DFT results

Ti substituting for Al at the Σ7 (321)[-111] symmetric tilt grain boundary in CsCl-type NiAl, substituting for Al 1.1 Å from the boundary plane, one solute atom per 0.92 nm² by r²SCAN (remark: not checked against measurements) -> segregation energy E_seg (zero: solute substituting in bulk NiAl, negative: bound) -0.29 eV